Compound & System & Theory & Remark & Initial-state C 1s binding energy shift due to the defect, for a single atom 2.0 Å from the defect centre [eV] & Initial-state ΔBE(C 1s) due to the defect (single atom, lower ΔBE of 2 site types 2.1 Å from defect center) [eV] & Mean defect-induced chemical shift of the carbon 1s binding energy (initial state, 2 atoms, higher-valued of 2 environments at 2.1 Å from the defect centre) [eV] & Defect-induced Si 2p core-level binding energy shift (initial-state approximation, mean of 3 atoms at 3.0 Å from the defect centre) [eV] & Initial-state defect-induced Si 2p BE shift (mean of 2 atoms, 3.1 Å from the defect's centre, 3rd highest of 3 sorts there) [eV] & Initial-state Si 2p core-level binding-energy shift from the defect, 5-atom mean at 3.1 Å from the defect's centre, sort ranked 2nd highest in value of 3 there [eV] \\
\hline
SiO₂ on the polar planes of SiC (4H polytype) & Si vacancy (charge -2; spin moment 2 μB; 3.8 Å into the 4H-SiC from the interface at the C face (000-1) of 4H-SiC; nearest its centre are C at 2.0 Å, C at 2.1 Å and C at 2.1 Å) in a stack & PBEsol on HSE06 geometries & atoms' shifts narrowly missed their lab check; one small model of the interface & -1.80 & -1.94 & -0.91 & -1.06 & -1.08 & -0.95 \\